Compound	System	Theory	Shortest nonbonded distance from adsorbate C to surface Al [Å]	Largest change in C-H bond length on adsorption [Å]
CH$_4$ on bare alpha-Al$_2$O$_3$(1$\bar{1}$02)	adsorbed without dissociation, 0.82/nm²	r2SCAN+rVV10	2.71	0.009